Simulation summary

DFT (r2SCAN) run on Pd5AgAs2 (Immm) finished: C44 = 47.1 GPa, C55 = 0.5 GPa, C66 = 43.6 GPa
r²SCAN+U+rVV10 run on VTa₂F₁₂ (P1̄) finished: C24 = 1.3 GPa, C25 = -0.1 GPa, C26 = 0.9 GPa, C34 = -0.4 GPa, C35 = -4.5 GPa, C36 = 2.3 GPa
DFT (r2SCAN) run on SnNi₂Sc₂ (P4/mbm) finished: C11 = 179 GPa, C12 = 73.8 GPa, C13 = 93.5 GPa, C33 = 134 GPa, C44 = 54.1 GPa, C66 = 43.7 GPa
DFT (r2SCAN) run on Al₂Fe₃Mn (Cmmm) finished: C11 = 148 GPa, C12 = 110 GPa, C13 = 123 GPa, C22 = 208 GPa, C23 = 80.2 GPa, C33 = 188 GPa
r²SCAN+rVV10 run on KSe₃ (C2) finished: C44 = 3.4 GPa, C55 = 8.0 GPa, C66 = 2.8 GPa, C15 = -7.9 GPa, C25 = -1.4 GPa, C35 = -3.4 GPa
DFT (r2SCAN) run on Zn₂Ir₂W (Cmmm) (remark: elastically unstable) finished: C11 = 419 GPa, C12 = 125 GPa, C13 = 85.6 GPa, C22 = 251 GPa, C23 = 111 GPa, C33 = 376 GPa
r²SCAN+rVV10 run on NbPCl₁₀ (P1̄) finished: C11 = 20.5 GPa, C12 = 6.5 GPa, C13 = 7.5 GPa, C22 = 21.5 GPa, C23 = 8.7 GPa, C33 = 23.3 GPa
r²SCAN+rVV10 run on Ba₄SeS₃ (Cmmm) finished: C44 = 17.9 GPa, C55 = 43.4 GPa, C66 = 17.9 GPa
r²SCAN+rVV10 run on UH₁₂C₈O₆ (P1̄) finished: C45 = -3.1 GPa, C46 = -0.4 GPa, C56 = -11.0 GPa
DFT (r2SCAN) run on LaCuZn2Ga (Imm2) finished: C11 = 141 GPa, C12 = 30.5 GPa, C13 = 72.7 GPa, C22 = 143 GPa, C23 = 74.1 GPa, C33 = 105 GPa
DFT (r2SCAN) run on YFe2B2 (P-1) finished: C11 = 249 GPa, C12 = 66.6 GPa, C13 = 75.0 GPa, C22 = 261 GPa, C23 = 77.6 GPa, C33 = 172 GPa
DFT (r2SCAN) run on Zr2VSe4 (C2/m) finished: C44 = 58.0 GPa, C55 = 51.2 GPa, C66 = 47.0 GPa, C15 = -16.1 GPa, C25 = 8.6 GPa, C35 = 14.2 GPa